DFT results

an O vacancy with added NH near the interface of amorphous Al2O3 on amorphous InGaZnO4, 0.2 Å into the amorphous InGaZnO4 from interface 1 | DFT-HSE06 (remark: one site in one model; this method missed its lab check) | Fermi-contact term A_iso for N-14, atom of highest spin density, q = +1: 28.0 MHz
O-deficient site (V_O) with added N close to the a-SiO₂/a-InGaZnO₄ interface, 2.2 Å deep in a-InGaZnO₄, measured from interface 1 | DFT-HSE06 (remark: one site in one model; this method missed its lab check) | Fermi-contact term A_iso for N-14, atom of highest spin density, q = 0: 29.5 MHz
O-deficient site (V_O) with added N close to the a-HfO₂/a-In₃GaZn₂O₈ interface, 6.4 Å deep in a-In₃GaZn₂O₈, measured from interface 1 | DFT-HSE06 (remark: one site in one model; this method missed its lab check) | Fermi-contact term A_iso for N-14, atom of highest spin density, q = 0: 24.8 MHz